When the band of the Si-O stretch of O bonded to Hf and Si (mixed with the Hf-O stretch of O bonded to Hf and Si; one mode per cell) at the reacting site before the step Hf-O-H* + Hf(NMe2)4 → Hf-O-Hf(NMe2)3* + HNMe2 (earlier: HfCl4 binds at O-H and loses Cl as HCl, then H2O replaces the grafted group's Cl with OH, releasing HCl (three times)) on α-cristobalite SiO2(101) slab bearing 4.9 single silanols (≡Si-OH) per square nanometer of surface (computational cell 1.6 nm² in area) is calculated with rev-vdW-DF2, the bond length averaged over the stretching bonds is 1.621 Å.